formula, space group, theory, remark, highest phonon wavenumber at q = 0 (without LO–TO splitting) [cm^-1]
rubidium niobium telluride Rb3NbTe4, "I-43m, cubic", MACE-MPA-0 (machine-learned potential), without LO-TO splitting, 236
Sn3Ge12Si, "P3m1, trigonal", MACE-MPA-0 (machine-learned potential), without LO-TO splitting, 324
Nb3W2Mo4 intermetallic, "P-3m1, trigonal", MACE-MPA-0 (machine-learned potential), without LO-TO splitting, 253
HfTiCN, "P4/mmm, tetragonal", optB88-vdW, without LO-TO splitting, 634
C2H10N2O5, "P2_12_12, orthorhombic", HSE06+D3(BJ), without LO-TO splitting, 3448
Hf2NbMo3, R-3m, PBEsol+D3(BJ), without LO-TO splitting, 358
Ba3La3LuO9, R3, SevenNet-l3i5 (machine-learned potential), without LO-TO splitting, 598
yttrium cobalt copper oxide Y2CoCuO6, "R-3, rhombohedral", PET-OMat-S (machine-learned potential), without LO-TO splitting, 574